Al₅As₃P₂ (I4̄m2), (110) in-plane biaxial strain of +2%, no out-of-plane cell relaxation by HSE06 -> calculated band gap 2.05 eV
BSn (R3m) by HISS -> calculated band gap 0.00 eV